Formula & Functional & Remark & Calculated electronic gap counting tail states [eV] \\
\hline
silicon titanium oxynitride glass (Si$_{0.93}$Ti$_{0.07}$O$_{1.263}$N$_{0.491}$) & r²SCAN & a learned potential made the glass & 2.474 \\
amorphous Si58Sc19Y17Ti6 oxide & HSE06 & a learned potential made the glass & 5.107 \\
Si$_{0.73}$La$_{0.27}$O$_{1.87}$ glass & r²SCAN & a learned potential made the glass & 4.513 \\
silicon yttrium titanium oxynitride glass (Si$_{0.54}$Y$_{0.37}$Ti$_{0.09}$O$_{1.388}$N$_{0.284}$) & HSE06 & a learned potential made the glass & 3.764 \\
Si$_{0.79}$Ta$_{0.16}$Sc$_{0.05}$O$_{x}$ glass & HSE06 & a learned potential made the glass & 5.659 \\
Si$_{0.85}$Al$_{0.08}$Ti$_{0.07}$O$_{x}$ glass & r²SCAN & a learned potential made the glass & 3.481 \\
Al$_{0.43}$Si$_{0.34}$Y$_{0.23}$O$_{1.67}$ glass & HSE06 & a learned potential made the glass & 5.558 \\
Al$_{0.57}$Si$_{0.34}$Sc$_{0.09}$O$_{1.67}$ glass & HSE06 & a learned potential made the glass & 5.696 \\
silicon titanium oxynitride glass (Si$_{0.93}$Ti$_{0.07}$ON$_{0.667}$) & HSE06 & a learned potential made the glass & 2.839 \\
silicon aluminum oxynitride glass (Si$_{0.95}$Al$_{0.05}$O$_{1.364}$N$_{0.407}$) & HSE06 & a learned potential made the glass & 5.025 \\
aluminum silicon oxynitride glass (Al$_{0.6}$Si$_{0.4}$O$_{0.94}$N$_{0.506}$) & HSE06 & a learned potential made the glass & 4.270 \\
silicon strontium oxynitride glass (Si$_{0.87}$Sr$_{0.13}$O$_{1.314}$N$_{0.371}$) & r²SCAN & a learned potential made the glass & 3.554 \\
silicon magnesium titanium oxynitride glass (Si$_{0.5}$Mg$_{0.4}$Ti$_{0.1}$O$_{1.124}$N$_{0.317}$) & HSE06 & a learned potential made the glass & 3.640 \\
silicon aluminum yttrium oxynitride glass (Si$_{0.49}$Al$_{0.33}$Y$_{0.18}$O$_{1.544}$N$_{0.134}$) & r²SCAN & a learned potential made the glass & 3.782 \\
silicon aluminum scandium oxynitride glass (Si$_{0.61}$Al$_{0.29}$Sc$_{0.1}$O$_{1.225}$N$_{0.387}$) & HSE06 & a learned potential made the glass & 4.564 \\
Si$_{0.62}$La$_{0.3}$Ta$_{0.08}$O$_{1.89}$ glass & HSE06 & a learned potential made the glass & 5.574 \\
Si$_{0.6}$Y$_{0.24}$Al$_{0.16}$O$_{1.8}$ glass & HSE06 & a learned potential made the glass & 6.004 \\
Al$_{0.58}$La$_{0.33}$Si$_{0.09}$O$_{1.55}$ glass & HSE06 & a learned potential made the glass & 5.324 \\
amorphous Si90Y10 oxide & HSE06 & a learned potential made the glass & 6.249 \\
silicon tantalum aluminum oxynitride glass (Si$_{0.69}$Ta$_{0.22}$Al$_{0.09}$O$_{1.528}$N$_{0.358}$) & HSE06 & a learned potential made the glass & 3.664 \\
silicon strontium tantalum oxynitride glass (Si$_{0.54}$Sr$_{0.29}$Ta$_{0.17}$O$_{0.993}$N$_{0.535}$) & HSE06 & a learned potential made the glass & 3.732 \\
silicon yttrium oxynitride glass (Si$_{0.69}$Y$_{0.31}$O$_{1.388}$N$_{0.305}$) & HSE06 & a learned potential made the glass & 4.821 \\
a-AlSiYO$_x$ (Al:Si:Y = 57:26:17) & HSE06 & a learned potential made the glass & 5.447 \\
amorphous Si92Mg8 oxynitride with 21% N & HSE06 & a learned potential made the glass & 5.198 \\